{"formula": "Hf5ZrN6", "sg": "C2/m", "case": "(100) surface, 9.7 Å film", "xc": "DFT (PBEsol)", "calculated band-gap energy [eV]": 0.0}
{"formula": "Cu", "xc": "DFT (PBEsol)", "N(E) within ~0.2 eV of EF [states/eV per atom]": 0.311, "average band velocity magnitude at EF [10⁵ m/s]": 10.68}
{"formula": "SnGe", "sg": "R-3m", "case": "(11-20) surface, 4.4 Å film, hydrogen-capped", "xc": "DFT (PBE)", "conduction band minimum below the vacuum level [eV]": 3.6}
{"formula": "(100) PdNiGe surface", "sg": "Pmn2₁", "case": "7.8 Å film", "xc": "DFT (PBE)", "N(E) within ~0.2 eV of EF [states/eV per atom]": 0.614}
{"formula": "t-HfO₂", "case": "In atom occupying a Hf lattice site (InHf), 1 in 8", "xc": "DFT (PBE)", "remark": "doubtful", "M_tot per cell [Bohr magnetons]": 0.939}
{"formula": "Sn2WCrS8", "sg": "Pmm2", "case": "sheet, 2 layers", "xc": "optB88-vdW", "N(E) within ~0.2 eV of EF [states/eV per atom]": 0.420}
{"formula": "LiTi₂O₄", "sg": "Imm2", "case": "N atom occupying an O lattice site (NO) (site 3 of 4), 1 in 20", "xc": "r2SCAN meta-GGA", "energy of substitution [eV]": 2.6}
{"formula": "Sb4SeTe5", "sg": "C2/m", "case": "sheet, 2 layers", "xc": "PBE+D3", "calculated smallest direct gap [eV]": 0.435}
{"formula": "CSi5", "sg": "P3m1", "case": "neutral Si vacancy (site 5 of 5), 24-atom cell, Si-rich", "xc": "DFT-LDA", "remark": "doubtful: it includes the strain energy of another functional's geometry", "E_form [eV]": 2.5}
{"formula": "L12 CuPt₃", "sg": "Pm3̄m", "xc": "DFT (PBEsol)", "isotropic aggregate VS [km s⁻¹]": 2.097, "elastic-constant Debye temperature TD [K]": 290.2}
{"formula": "ordered ZnS₀.₈Te₀.₂", "sg": "Cm", "xc": "DFT (PBEsol)", "cell length a [angstrom]": 6.738, "unit-cell parameter b [angstrom]": 3.890, "unit-cell edge length c [angstrom]": 16.07}
{"formula": "(110) B3 BeS surface", "case": "15.5 Å film", "xc": "HSE06@PBE", "ionization potential [eV]": 7.1}